* non-crystalline InGaZnO4, O atom (bonded to 1 Ga and 2 Zn; 3.61 Å from the defect) at an O vacancy (charge +2; the missing O was bonded to 1 In, 1 Ga and 1 Zn; nearest metals Zn at 2.3 Å, In at 2.6 Å, Ga at 2.7 Å, Zn at 3.2 Å and In at 3.4 Å): LAK on r2SCAN geometries (remark: such values missed their lab check; a learned potential made the glass) ¹⁷O NMR quadrupolar coupling parameter C_Q 5.01 MHz